* CuUC2(100) slab (space group P4/nmm, #129), 5.2 Å thick: DFT (PBEsol) electronic density of states near the Fermi level (within about 0.2 eV) 1.173 states/eV per atom, near-EF spin polarization 34.27 %
* ordered YAs0.5Sb0.5(11-20) slab (space group P63/mmc, #194), 8.3 Å thick: r2SCAN meta-GGA average nearest-neighbor distance 2.865 Å, extent of the slab's atomic coordinates along the surface normal 6.675 Å, closest atom–atom distance 2.817 Å
* CoTi (space group Immm, #71): DFT (PBEsol) electronic density of states near the Fermi level (within about 0.4 eV) 0.627 states/eV per atom
* PdLaP (space group P63/mmc, #194): HISS electronic density of states near the Fermi level (within about 0.2 eV) 0.136 states/eV per atom
* hexagonal FeMnP, neutral P monovacancy (V_P) (next to 3 Fe and 6 Mn), periodic cell with 27 atoms: vdW-DF-C09 electronic density of states near the Fermi level (within about 0.4 eV) 0.625 states/eV per atom, near-EF spin polarization -24.22 %, M_tot per cell 40.52 μB, largest atomic spin magnetic moment 2.994 μB
* BaSrMgPd (space group R3m), (11-20) surface, 11.4 Å film: AM05 specific surface energy 0.53 J m-2
* molybdenum dioxide (space group Fm-3m, #225), P substitutional on O (P_O), sublattice concentration 1/32: r2SCAN meta-GGA (remark: doubtful: the result may have an error that comes from the set-up or the analysis) largest atomic spin magnetic moment 1.381 μB
* Nb2WGe2 (space group P4/mbm): r2SCAN meta-GGA ρ_calc 10.58 g/cm3, average nearest-neighbor distance 2.593 Å, unit-cell edge length a 6.714 Å, cell parameter along the c axis 3.587 Å, average nearest-neighbor distance around Ge (CN = 9) 2.650 Å
* ZnMg3Cu4Au (space group Fmm2, #42): r2SCAN meta-GGA average nearest-neighbor distance around Mg (CN = 12) 2.787 Å
* ordered Sr0.5Ca0.5PdGa2Si (space group C2, #5): r2SCAN meta-GGA S-wave velocity of the polycrystalline material 2.546 km s⁻¹, Debye temperature from elastic wave velocities 318.5 K
* ordered LaNi2In0.5Ga1.5 (space group P-4m2, #115): rev-vdW-DF2 electronic density of states near the Fermi level (within about 0.4 eV) 0.759 states/eV per atom
* LaY2B6 (space group R-3m): r2SCAN meta-GGA electronic density of states near the Fermi level (within about 0.4 eV) 0.372 states/eV per atom, Hill-averaged shear modulus GH 77.37 GPa, VRH-averaged elastic modulus E 193.4 GPa, highest Gamma-point phonon wavenumber of the calculated cell 709.9 cm-1, alloy formation enthalpy from the P6/mmm parent compounds YB2 and LaB2 51.16 meV/atom, VRH Poisson's ratio 0.250